First-principles data

4Hb-TaS2 in P63/mmc, Rh substituting for Ta (site 1 of 2), 1 in 12 by rMS-RPBEl -> electronic DOS in a window of about ±0.4 eV centered on the Fermi energy 0.476 states/eV per atom
TlNi3O6 in C2/m, no. 12 by DFT-HSE06 (remark: doubtful: it includes the strain energy of another functional's geometry) -> ΔH_f -0.72 eV per atom